According to DFT-r2SCAN, low-temperature triclinic iridium ditelluride (r2SCAN-optimized geometry with lattice parameters a < b < c) (remark: without dispersion, so weakly bound layers or chains may lie too far apart) has a constant-mean-free-path ρλ (harmonic mean over the three principal axes) of 29.0 ×10⁻¹⁶ Ω m².
According to DFT-HSE06, an interstitial nitrogen atom in diamond cubic elemental silicon has a nearest-neighbor N-Si distance (charge state +1) of 1.70 Å, a nearest-neighbor N-Si distance (charge state 0) of 1.72 Å and a nearest-neighbor N-Si distance (charge state -1) of 1.65 Å.
At the RPBE//rev-vdW-DF2 level, SiF3CH3 on Ni/Si-terminated NiSi(111) (remark: the same calculation in rev-vdW-DF2 missed its lab check) shows an adsorption energy (negative values indicate binding) of 0.11 eV and a ΔE_f [CH4(g)/SiH4(g)/HF(g)/H2(g) reference] of -3.27 eV.
At the r²SCAN-D4//ωB97X-D3(BJ) level, the gas-phase dissociative ionization e⁻ + InMe2(tBu) → InMe2 + tBu⁺ + 2 e⁻ (remark: not checked against measurements) shows a thermodynamic threshold (T = 0 K) of 8.63 eV.
At the transition-state theory on optB88-vdW//r²SCAN+rVV10 level, bis(ethylcyclopentadienyl)ruthenium adsorbed on a full inhibitor layer of bis(dimethylamino)dimethylsilane (bound by SiMe2(NMe2)2 → SiC4H12N* + C2H6N*; 1.1 per nm²), less one molecule per cell, on clean (100) surface of TiN (1.78 nm² of surface per supercell) (remark: not checked against measurements; with estimated vibrations) shows an Arrhenius activation energy of molecular desorption at 250 °C of 1.10 eV, a log10(k_des/s⁻¹) for molecular desorption at 150 °C of 5.1, a log10(k_des/s⁻¹) for molecular desorption at 250 °C of 7.7 and a log10(k_des/s⁻¹) for molecular desorption at 350 °C of 9.3.
At the optB88-vdW//rev-vdW-DF2 level, the reaction AlCpI2* → AlCpI* + I* on Al-terminated γ-TiAl(110) (remark: the same calculation in rev-vdW-DF2 missed its lab check; the barrier may be too low, as DFT didn't follow the whole path) shows an activation energy (E_a) relative to the adsorbed reactant state of 0.62 eV and an E_a,app (from the gas-phase reactant) of -1.32 eV.
At the PBE0-D3(BJ)//ωB97X-D3(BJ) level, the gas-phase dissociative ionization e⁻ + NbMe5 → NbMe4 + CH3⁺ + 2 e⁻ (remark: not checked against measurements) shows a thermodynamic threshold (T = 0 K) of 11.84 eV.
According to DFT-r2SCAN, hafnium incorporated on the indium sublattice in wurtzite indium mononitride (#186) has a hafnium Bader net charge at a total defect charge of +1 of 2.35 e.